With RPBE on rescaled PBEsol geometries, we obtain for adsorbed atomic I on the (111) surface of Cu (space group Fm-3m) (unreconstructed, with the B step (close-packed, with a triangular microfacet), on the vicinal (332) surface with terraces 11.7 Å wide, one I per 7.6 Å of step, with I in the terrace's middle, in an fcc hollow, bonded to 3 Cu of the terrace) (remark: not checked against measurements) a ΔE vs. lowest-energy terrace site of 0.01 eV.
With r2SCAN+rVV10 on rescaled PBEsol geometries, we obtain for adsorbed atomic N on the (110) surface of RuAl (space group Pm-3m) (unreconstructed, with the step along [1-11], on the vicinal (5 4 -1) surface with terraces 10.9 Å wide, one N per 10.3 Å of step, with N in the terrace's middle, bonded to 2 Ru of the terrace) (remark: not checked against measurements; run without spin, though a magnetic state may lie lower) a ΔE vs. lowest-energy terrace site of 0.03 eV.
With r2SCAN+rVV10 on rescaled PBEsol geometries, we obtain for adsorbed N* on the (111) facet of iridium (Ir) (space group Fm$\bar{3}$m) (N adsorbed at the close-packed B step (triangular microfacet) of unreconstructed stepped (332) with 12.5 Å wide terraces, coordinated to 2 edge Ir, one adsorbate every 8.1 Å along the step) (remark: not checked against measurements) a ΔE vs. lowest-energy terrace site of -0.43 eV.
Calculations on adsorbed Cl* on the (111) facet of aluminum (Al) (space group Fm$\bar{3}$m) (Cl adsorbed at the close-packed B step (triangular microfacet) of unreconstructed stepped (332) with 13.1 Å wide terraces, coordinated to 1 edge Al, one adsorbate every 8.5 Å along the step) with r2SCAN+rVV10 on rescaled PBEsol geometries (remark: not checked against measurements) yield a ΔE vs. lowest-energy terrace site of -0.39 eV.